Calculated properties

InGaZnO4 (amorphous, low density, 5.24 g/cm³), O atom (bonded to 1 In and 2 Ga; 3.22 Å from the defect) at an O vacancy (charge 0; the missing O was bonded to 1 Ga and 3 Zn; nearest metals Ga at 1.6 Å, Zn at 1.7 Å, Zn at 2.5 Å, Zn at 2.6 Å and Zn at 3.7 Å); r²SCAN (remark: not checked against measurements; a learned potential made the glass; with the core hole its sign may differ); ΔEB(O 1s, initial state) with respect to the pristine-film O average: -0.10 eV; initial-state ΔBE(O 1s) vs. the same atom without the defect: -0.35 eV